Calculated properties

[detailed balance with unit sticking on rev-vdW-DF2] CH3NCHC(CH2)OH adsorbed on Ni/Si-terminated NiSi(010) (axes b < a < c) (remark: this method missed its lab check on binding energies): log10 of the rate constant for desorption in s⁻¹ at 200 °C = -9.3, log10 of the rate constant for desorption in s⁻¹ at 300 °C = -4.3, log10 of the rate constant for desorption in s⁻¹ at 400 °C = -0.8
[rev-vdW-DF2] cyclo[CCHCHCHCHCH] adsorbed on Ru/Si-terminated CsCl-type RuSi(110) precovered with 12.3 Si per nm², 0.97 nm² cell (remark: this method missed its lab check on clean surfaces; the surface itself rearranges): reaction energy of formation from gaseous CH4 and gaseous H2 = 6.19 eV, shift in adsorption energy vs. the clean surface (positive if weaker) = -0.02 eV
[r2SCAN+rVV10] monoclinic (P21/c) HfO2 with N on 3.12% of the anion sites and compensating vacancies on 1.56% of the O sites, clamped to the polar phase's (001) plane at 0% biaxial strain, in its own lowest orientation, Hf32O61N2 cell (remark: not checked against measurements): short lattice constant of the pseudocubic cell = 5.020 Å, intermediate-length cell edge in the pseudocubic setting = 5.227 Å, length of the longest pseudocubic cell edge = 5.264 Å
[r2SCAN molecular dynamics] Cl-modified hydroxylated m-HfO2(-111) (2.3 terminal + 2.3 bridging OH/nm², 3.1 OH/nm² replaced by Cl), recoil ejection of HfCl2 from the surface, kick along the outward normal to the group HfCl2 as a whole with ligands that it shared with its neighbours, which has 5 Hf-O and 3 Cl-Hf bonds to the surface and whose Hf lies 1.83 Å below the highest atom, 1.31 nm² cell at 0 K, one trajectory after a recoil of 18.42 eV, the departing fragment being the kicked atoms with any ligands that hung on them, less any that have broken away: surface-normal kinetic energy of the escaping fragment at 152.8 fs = 1.82 eV, surface-normal kinetic energy of the escaping fragment at 203.8 fs = 0.90 eV, surface-normal kinetic energy of the escaping fragment at 268.3 fs = 0.79 eV
[HSE06 on r2SCAN geometries] amorphous In-Zn-O with In:Zn = 1:5, O atom (bonded to 4 Zn; 3.04 Å from the defect) at an O vacancy (charge 0; the missing O was bonded to 2 In and 2 Zn; nearest metals Zn at 1.7 Å, In at 1.9 Å, In at 2.3 Å, Zn at 2.3 Å and Zn at 2.9 Å) (remark: such values missed their lab check; a learned potential made the glass; it may ionize in a larger cell): C_Q (e²qQ/h) of ¹⁷O = 5.45 MHz
[HSE06 ΔSCF on r2SCAN+rVV10 geometries] bare β-Si3N4(0001), C atom (bonded to 3 H and C; C-C 1.53 Å) of intact adsorbed Ru(EtCp)2, coverage 0.67 per nm² (remark: not checked against measurements; the surface is metastable, as it has a lower form; partly dissociated, with a bond stretched by over 18%): core-level C 1s binding-energy shift (relative to C bonded to 3 H and C in gaseous Ru(EtCp)2) = 0.24 eV
[DFT-PBEsol] hydroxylated (0001) surface of α-Al2O3 at a bridging OH coverage of 15.3 nm⁻², band of the rock of CH3 bonded to Al (mixed with the antisymmetric Al-O stretch of O bonded to three Al; bend of OH bonded to two Al; the highest in wavenumber of 3 such; one mode per cell) at the reacting site after the step O-SiMe3* + Al2Me6 → O-Al2Me5* + SiMe4 (earlier: SiMe3(NMe2) binds at O-H and loses NMe2 as HNMe2), 1.4 nm² cell (remark: such values missed their lab check in r2SCAN+rVV10; the product may have lower forms): harmonic wavenumber = 794 1/cm
[transition-state theory on HSE06-D3(BJ)//r2SCAN+rVV10] otherwise unpassivated InSb(110) surface, reaction AsH2C(CH3)3(g) + CH3* → AsHC(CH3)3* + CH4(g) (exchange with a surface group; the molecule's H atom bonds to the surface group's C atom, and the rest of the molecule stays on the surface) at a surface In atom, a neighbouring Sb bears H, 1.80 nm² cell (remark: not checked against measurements): log10 of the rate constant in s⁻¹ from the adsorbed state at 300 °C = 2.7, log10 of the rate constant in s⁻¹ from the adsorbed state at 400 °C = 4.1, log10 of the rate constant in s⁻¹ from the adsorbed state at 500 °C = 5.2
[RPBE//r2SCAN+rVV10] MnCl2(10-14), reaction Mn* + 2 Cl* + 2 CF3COOH(g) → Mn vacancy + Mn(CF3COO)2(g) + 2 HCl(g) at a top Mn atom (originally bonded to 5 Cl), 1.58 nm² cell (remark: r2SCAN+rVV10 missed its lab check on which materials etch): ΔE_rxn per atom removed (overall reaction) = 1.64 eV
[DFT-HSE06] polar orthorhombic (Pca21) Hf0.5Zr0.5O2 with Ga on 6.25% of the cation sites and P on 6.25% of the cation sites, stress-free, one quasi-random Hf14Zr14Ga2P2O64 cell, single domain, axis 1 the long one and 3 along the polarization as counted from fluorite (remark: not checked against measurements): stiffness coefficient C44 = 79 GPa, stiffness coefficient C55 = 54 GPa, stiffness coefficient C66 = 81 GPa
[PBEsol on r2SCAN+rVV10 geometries] vacuum-separated Hf0.5Zr0.5O2 (010) slab containing 6 cation planes and constructed from the non-centrosymmetric orthorhombic structure (space group Pca2_1), polar axis c, Hf and Zr in alternate planes, with 2 × (O added as a peroxide) on each face per 27 Å² cell (remark: not checked against measurements; the bare film is only metastable): ΔE_rxn for bare film + O2 → surface peroxide, per O added (negative if exothermic) = 0.058 eV
[PBEsol on r2SCAN geometries] IrSi (Pnma), dissolved Hf, rich limits set by the pure elements or spontaneous vacancies, ignoring other compounds (remark: the same calculation in r2SCAN missed its lab check): Ir-rich equilibrium activation enthalpy of diffusion via V_Ir, with its most stable site as the zero of energy = 5.39 eV, Q (V_Ir mechanism, equilibrium, Si-rich, from the most stable site) = 3.01 eV
[RPBE] cubic zirconium nitride, P substituting for Zr (remark: not checked against measurements): relaxation volume = -0.2 Å³, strain derivative of the formation energy under tensile biaxial strain in the (001) plane = 5 meV/%, strain derivative of the defect formation energy under uniaxial tension along [100] = 2 meV/%
[harmonic transition-state theory on RPBE//rev-vdW-DF2] *CH2CH2NH2 → *CHCH2NH2 + *H on the Co/Si-terminated CoSi2(110) facet: log10 k_fwd (s⁻¹) at 200 °C = 4.1, log10 k_fwd (s⁻¹) at 300 °C = 5.6, log10 k_fwd (s⁻¹) at 400 °C = 6.8, log10(k_rev/s⁻¹) at 300 °C, per site at unit coverages = 7.7
[PBEsol on HSE06 geometries] wurtzite AlN (P63mc), Ti on Al's site next to interstitial H, charge +1, spin 1/2, about Cs symmetry, nucleus: Al with 4 N at 1.89 to 1.90 Å, 3.2 Å from the atom with the most spin, mean of 2 alike (remark: this charge is never the stable one): ²⁷Al quadrupolar coupling constant = 1.38 MHz, integrated spin magnetization in the atom's Voronoi volume = 0.006 electrons
[CCSD(T)//ωB97X-D3(BJ)] gas-phase ion-pair formation e⁻ + InMe(OSiMe3) → In(OSiMe3)⁺ + CH3⁻ + e⁻ (remark: not checked against measurements): 0 K thermochemical threshold energy = 9.02 eV
[CCSD(T)//ωB97X-D3(BJ)] the gas-phase dissociative electron attachment e⁻ + HfCp(OH)2 → HfCp(OH) + OH⁻ (remark: not checked against measurements): 0 K thermochemical threshold energy = 3.74 eV
[transition-state theory on PBEsol with r2SCAN+rVV10's prefactor] individual Mo adatom on Au(111) at +1.5% (tensile) in-plane biaxial strain (remark: not checked against measurements; only a scale, as the barrier is under 3 kT): adatom hop rate per path along the easy diffusion direction at 25 °C = 1.4e+11 s⁻¹, adatom hop rate per path along the easy diffusion direction at 100 °C = 2.4e+11 s⁻¹, adatom hop rate per path along the easy diffusion direction at 250 °C = 4.3e+11 s⁻¹, adatom hop rate per path along the easy diffusion direction at 400 °C = 6.1e+11 s⁻¹
[r2SCAN+rVV10] lone Re ad-atom directly on TaC(100), with no layer in between (remark: functionals disagree on its spin): distance to the closest C atom at the energetically most favorable site = 1.87 Å, adatom z coordinate at its ground-state site, with the clean surface's topmost atom at z = 0 = 1.71 Å, Bader charge in the ground-state adsorption site = -0.28 e, abs(μ_spin) on the adatom (Hirshfeld, lowest site) = 1.53 μB
[DFT-r2SCAN] BN, recoiling N atom, hexagonal BN structure, bonded to 3 B, 192-atom cell at 0 K, at r2SCAN+rVV10's lattice, kicked about 3° off [-1010], 3° from pointing at a bonded neighbour, on a line that passes 0.1 Å from the B atom 1.4 Å ahead, one trajectory after a recoil of 88.7 eV (remark: not checked against measurements): stored energy of the relaxed damage = 10.98 eV
[DFT-PBEsol] perovskite BaTiO3 with 1 Sr for Ba and 1 Zr for Ti in 8 formula units, one quasi-random cell, stress-free, space group R3m, pseudocubic axes a ≤ b ≤ c (remark: not checked against measurements): a-axis length = 4.008 Å, cell parameter along the b axis = 4.008 Å, c = 4.008 Å, volume per f.u. = 64.38 Å³, mean bridging-anion bond angle between neighbouring octahedra = 172.7 deg, largest deviation of α, β or γ from 90° = 0.2 deg
[rev-vdW-DF2] WOCl4 adsorbed on Si-terminated tetragonal WSi2(112) precovered with 12.1 O per nm², 1.24 nm² cell (remark: this method missed its lab check on clean surfaces; the surface itself rearranges; it may split as it lands; may include a further rebuilding of the surface): surface binding energy of the adsorbate, E_b (negative if bound) = -1.31 eV
[r2SCAN ΔSCF on r2SCAN+rVV10 geometries] clean Rh(111), O atom (in CH2O; bonded to C, and to 2 Rh of the surface) of the adsorbed product of the step OMe* → H2C=O* + H* (earlier: OMe is adsorbed alone), coverage 1.01 per nm² (remark: the product may have lower forms): O 1s binding energy (referenced to the Fermi level, calibrated to one measured line) = 530.46 eV
[DFT-r2SCAN] dinickel silicide (Pnma, No. 62), Ar diffusing interstitially, at rest Ar takes a site of Si and pushes that atom out, at the highest saddle for diffusion in three dimensions, Ar next to 4 Ni and 2 Si, host Si displaced off the lattice sites: partial charge on argon from Bader analysis = -0.28 e, volume of the Ar atom's Bader basin = 12.9 Å³